Calculated properties

We ran hybrid DFT (HSE06) on C on N's site in YAl3N4 [Cm] (an ordered alloy, on the 2a site with 2 Al + 2 Y neighbours at a mean 1.99 Å) (remark: the host's gap may be too narrow; not checked against measurements) and found that its charge-state transition level (3+/2+) referenced to the VBM is 1.41 eV, its charge-state transition level (3+/2+) under the CBM is 2.33 eV, its charge-state transition level (0/−) referenced to the VBM is 2.12 eV and its charge-state transition level (0/−) under the CBM is 1.62 eV. We ran G0W0 from r2SCAN + r2SCAN relaxation energies on an indium-on-beryllium substitution in wurtzite BeO (remark: the host's gap may be too narrow; not converged with the cell's size; not checked against measurements) and found that its charge-state transition level (+/0) referenced to the VBM is 7.28 eV and its charge-state transition level (0/−) referenced to the VBM is 7.53 eV. We ran G0W0 from r2SCAN + r2SCAN relaxation energies on a magnesium-on-tantalum substitution in orthorhombic Ta3N5 (8f position, CN = 6 (N), average neighbour distance 2.09 Å) (remark: not converged with the cell's size; not checked against measurements) and found that its charge-state transition level (+/0) referenced to the VBM is 0.87 eV. We ran G0W0 from r2SCAN + r2SCAN+rVV10 relaxation energies on a tin-on-sulfur substitution in 3R-MoS2 [R3m] (3a site, CN = 3 (Mo), d_avg = 2.40 Å) (remark: not converged with the cell's size; not checked against measurements) and found that its charge-state transition level (−/2−) referenced to the VBM is 0.98 eV. When a rhodium-on-gallium substitution in beta-Ga2O3 [C2/m] (4i site, CN = 6 (O), mean d = 2.00 Å) is calculated with DD-RSH-CAM (remark: less sure for a partly filled d or f shell; the host's gap may be too wide), the charge-state transition level (+/0) referenced to the VBM is 2.28 eV and the charge-state transition level (+/0) under the CBM is 3.46 eV. We ran DD-r2SCAN on the vacancy–carbon complex (v_N–C_N) in zinc-blende BN (lowest-energy configuration for each charge state) (remark: not checked against measurements) and found that its charge-state transition level (2+/+) referenced to the VBM is 1.54 eV, its pressure coefficient of ε(+2/+1) − E_V is -15 meV/GPa and its pressure coefficient of E_C − ε(+2/+1) is 19 meV/GPa. We ran hybrid DFT (HSE06) on the nitrogen interstitial in cubic diamond (C) (lowest-energy configuration for each charge state) and found that its charge-state transition level (0/−) referenced to the VBM is 4.02 eV, its pressure coefficient of ε(0/-1) − E_V is 1 meV/GPa and its pressure coefficient of E_C − ε(0/-1) is 4 meV/GPa. When a zinc-on-silicon substitution in 4H-SiC [P6_3mc] (lowest-energy configuration for each charge state) is calculated with hybrid DFT (HSE06) (remark: not checked against measurements), the charge-state transition level (−/2−) referenced to the VBM is 1.32 eV, the pressure coefficient of ε(-1/-2) − E_V is 2 meV/GPa and the pressure coefficient of E_C − ε(-1/-2) is 0 meV/GPa. We ran DFT (r2SCAN) on an interstitial Ga impurity in hydrogenated silicon carbonitride dielectric (amorphous SiCN:H, [H] = 21 at.%) (lowest-energy site per supercell, averaged over supercells) (remark: not checked against measurements; the glass is a bond-switching model; the guest binds to a flaw of the glass in some cells) and found that its charge-state transition level (3+/+) referenced to the VBM is 0.24 eV and its charge-state transition level (+/0) referenced to the VBM is 1.56 eV. We ran r2SCAN+rVV10 on Si_W in free-standing monolayer 2H-WS2 (remark: such values missed their lab check) and found that its charge-state transition level (−/2−) referenced to the VBM is 1.96 eV, its charge-state transition level (−/2−) under the CBM is 0.01 eV and its CTL (-1/-2) w.r.t. vacuum is -3.99 eV. When the hydrogen–iron complex (H_i–Fe_i) in Si (N↑ − N↓ equivalent to 3 μB at q = +2 and 2 μB at q = +1, higher-lying local minimum at q = +2) is calculated with DFT (r2SCAN) (remark: one charge would lose its carrier to a band; this method missed its lab check), the charge-state transition level (2+/+) referenced to the VBM is -0.34 eV and the charge-state transition level (2+/+) under the CBM is 1.12 eV. We ran rev-vdW-DF2 on Cr on Hf's site in free-standing monolayer 1T-HfS2 (remark: a shallow level, mostly set by the cell's size; depends on the cell's size; one charge is never the lowest in HSE06 (negative U); such values missed their lab check) and found that its charge-state transition level (0/−) referenced to the VBM is 0.22 eV, its charge-state transition level (0/−) under the CBM is 1.01 eV and its CTL (0/-1) w.r.t. vacuum is -6.30 eV. We ran G0W0 from r2SCAN + r2SCAN relaxation energies on a rhenium-on-magnesium substitution in MgO (remark: spin-orbit coupling matters here, and is left out; less sure for a partly filled d or f shell; the host's gap may be too narrow; not converged with the cell's size; not checked against measurements) and found that its charge-state transition level (0/−) referenced to the VBM is 6.34 eV. We ran DD-RSH-CAM on a phosphorus-on-oxygen substitution in bixbyite Sc2O3 (remark: the host's gap may be too wide; this method missed its lab check) and found that its charge-state transition level (+/−) referenced to the VBM is 4.50 eV and its charge-state transition level (+/−) under the CBM is 2.78 eV. We ran r2SCAN+rVV10 with HSE06 band edges + a hydrogenic model with r2SCAN's band mass on a carbon-on-antimony substitution in InSb (remark: an unsure finite-size correction; spin-orbit coupling matters here, and is left out; this method missed its lab check) and found that its charge-state transition level (0/−) referenced to the VBM is 0.02 eV and its charge-state transition level (0/−) under the CBM is 0.34 eV. We ran hybrid DFT (HSE06) on interstitial Cu in B-Ta2O5 [C2/c] (remark: a lower state may be missing; less sure for a partly filled d or f shell; the host's gap is unsure; this method missed its lab check) and found that its charge-state transition level (3+/2+) referenced to the VBM is 0.93 eV, its charge-state transition level (3+/2+) under the CBM is 3.83 eV, its charge-state transition level (2+/+) referenced to the VBM is 2.62 eV and its charge-state transition level (2+/+) under the CBM is 2.14 eV. When the aluminum interstitial in quartz-type GeO2 is calculated with DD-RSH-CAM (remark: a lower state may be missing; the host's gap may be too wide; this method missed its lab check), the charge-state transition level (3+/+) referenced to the VBM is 4.69 eV and the charge-state transition level (3+/+) under the CBM is 3.98 eV. When O_i in a-In-Ga-Zn-O (In:Ga:Zn = 3:2:1) (at a site where it rests at charge 0 as a peroxide ion, with O bonded to Ga at 1.94 Å, Ga at 2.00 Å, and O bonded to Zn at 1.97 Å, Zn at 2.35 Å) is calculated with hybrid DFT (HSE06) (remark: a learned potential made the glass; not checked against measurements, and a related check on crystals missed; one site in one model), the charge-state transition level (0/2−) referenced to the VBM is 1.68 eV. We ran HISS on Mn on Ga's site next to a vacancy of Ga in wurtzite GaN [P63mc] (net spin 1 μB at charge +2 and 2 μB at charge +1) (remark: the spin is unsure; may be a broken-symmetry spin state; this method missed its lab check) and found that its charge-state transition level (2+/+) referenced to the VBM is 1.04 eV and its charge-state transition level (2+/+) under the CBM is 3.02 eV. When interstitial oxygen in monoclinic InGaZnO4 [P2/m] (cation-ordered supercell, global-minimum configuration found per charge state) is calculated with hybrid DFT (HSE06) (remark: not checked against measurements), the charge-state transition level (0/2−) referenced to the VBM is 2.82 eV, the pressure coefficient of ε(0/-2) − E_V is -14 meV/GPa and the pressure coefficient of E_C − ε(0/-2) is 37 meV/GPa. When the boron interstitial in rutile MgF2 is calculated with r2SCAN with HSE06 band edges (remark: a lower state may be missing; an unsure finite-size correction; a charge may not be stable; the host's gap may be too narrow), the charge-state transition level (3+/2+) referenced to the VBM is 5.45 eV, the charge-state transition level (3+/2+) under the CBM is 4.02 eV, the charge-state transition level (2+/+) referenced to the VBM is 5.46 eV and the charge-state transition level (2+/+) under the CBM is 4.01 eV. We ran DD-RSH-CAM on a fluorine-on-antimony substitution in AlSb (remark: spin-orbit coupling matters here, and is left out) and found that its charge-state transition level (2+/0) referenced to the VBM is 0.39 eV, its charge-state transition level (2+/0) under the CBM is 1.40 eV, its charge-state transition level (0/2−) referenced to the VBM is 1.07 eV and its charge-state transition level (0/2−) under the CBM is 0.72 eV. We ran r2SCAN+rVV10 on an adatom of Al on free-standing monolayer phosphorene (remark: such values missed their lab check) and found that its charge-state transition level (+/0) referenced to the VBM is 0.54 eV, its charge-state transition level (+/0) under the CBM is 0.50 eV, its CTL (+1/0) w.r.t. vacuum is -4.66 eV, its charge-state transition level (0/−) referenced to the VBM is 1.20 eV, its charge-state transition level (0/−) under the CBM is -0.17 eV and its CTL (0/-1) w.r.t. vacuum is -4.00 eV. When a germanium-on-zinc substitution in ZnSe is calculated with DD-RSH-CAM (remark: a charge may not be stable), the charge-state transition level (2+/+) referenced to the VBM is 1.51 eV, the charge-state transition level (2+/+) under the CBM is 1.57 eV, the charge-state transition level (+/0) referenced to the VBM is 1.71 eV and the charge-state transition level (+/0) under the CBM is 1.37 eV.